{"formula": "LiBiSi2O6", "sg": "C2/c", "xc": "r²SCAN", "energy of formation [eV per atom]": -2.51}
{"formula": "Ag2HgSiSe2S2", "sg": "C2, no. 5", "xc": "r²SCAN", "electronic permittivity by r2SCAN": 7.64}
{"formula": "Sr2PdGa", "sg": "Amm2, no. 38", "xc": "r2SCAN+rVV10", "bulk modulus [GPa]": 36}
{"formula": "In2Te2S", "sg": "Imm2, no. 44", "case": "(110) surface plane", "xc": "the study of adsorption in HSE06 (starting from r2SCAN+rVV10's structures)", "adsorption energy of O by HSE06 [eV]": 2.05, "adsorption energy of S by HSE06 [eV]": 0.31, "adsorption energy of O less that of S by HSE06 [eV]": 1.74}
{"formula": "orthorhombic PrGaO3", "xc": "HSE", "volume [Å³ per atom]": 11.7}
{"formula": "CrPd8", "sg": "I4/mmm", "case": "(301) surface", "xc": "r²SCAN", "remark": "on (301), S next to Cr, H to Pd", "barrier to splitting adsorbed H2S in r2SCAN [eV]": 0.04, "transition-state energy for splitting H2S in r2SCAN [eV]": -0.823}
{"formula": "Ti5Se4", "sg": "I4/m, no. 87", "case": "(120) surface plane", "xc": "r²SCAN", "surface energy [J/m²]": 0.63}
{"formula": "melilite-type Ca2MgSi2O7", "xc": "r2SCAN+rVV10", "density-of-states mass of the electrons [mₑ]": 0.50, "density-of-states mass of the holes [mₑ]": 7.51, "electrons' least distance to the next band, among the states near their edge [eV]": 1.43, "electron mass in the lightest direction [mₑ]": 0.49, "electron mass in the heaviest direction [mₑ]": 0.55, "distance from the electrons' edge to the other spin's [eV]": 0.00}
{"formula": "La2(CN2)3", "sg": "C2/m, no. 12", "case": "(100) surface plane", "xc": "r²SCAN", "surface energy [J/m²]": 0.43}
{"formula": "Rb2TiTeO6", "sg": "Fm-3m", "xc": "r²SCAN", "volume [Å³ per atom]": 12.5}
{"formula": "Mg4(CN2)N2", "sg": "Pnma, no. 62", "xc": "r²SCAN", "volume [Å³ per atom]": 11.1}
{"formula": "V3SiN", "sg": "Cmcm", "case": "(130) surface", "xc": "r²SCAN", "surface energy [J/m²]": 1.61}
{"formula": "Ag2CdSiTe4", "sg": "I-4, no. 82", "xc": "HSE06+D3", "energy of formation [eV per atom]": -0.18}
{"formula": "PdCu", "sg": "I41/amd, no. 141", "xc": "r²SCAN", "bulk modulus [GPa]": 173}
{"formula": "Zr7N8", "sg": "P-1, no. 2", "case": "C_i center", "xc": "r²SCAN", "binding energy of one added C atom [eV]": -3.37, "volume that one added C atom takes up [Å³]": 7.3, "change of the cell's net moment with one C atom added [μB]": 0.00}
{"formula": "LiNbO3-type FeScO3", "sg": "R3c, no. 161", "xc": "HSE06 (on a learned potential's structures, which DFT didn't relax again where its forces were small, with any size correction from that potential's own relaxations, and in HSE06's lattice)", "migration barrier for interstitial Cu along the easiest path, by HSE06 [eV]": 1.371}